Simulation summary

gaseous Rh(NH2)(OAc)2, name: bis(acetato)(amido)rhodium; ωB97X-D3(BJ); largest O-Rh-O angle: 170 degrees